Calculated properties

- MoPt in No. 187, -3% (0001) biaxial strain: DFT (LDA) DOS near EF (about ±0.2 eV) 0.765 states/eV per atom, mean Fermi speed 5.881 10⁵ m/s
- GeSn₄S₂Te₃ in No. 107, external pressure of 0.5 GPa: DFT (r2SCAN) cell parameter a 4.316 Å, cell length c 30.78 Å, theoretical density 5.761 g/cm³, mean distance to the closest neighbouring atom 2.798 Å, shortest Te–neighbor distance in the first coordination shell 2.958 Å, longest Te bond length in the first coordination shell 3.661 Å
- ordered Cd₀.₅Zn₀.₅S in No. 115: DFT (LDA) static dielectric constant ε0 9.3
- α-MoSi₂ in No. 139, external pressure of 3 GPa: DFT-PBEsol volume change -1.330 %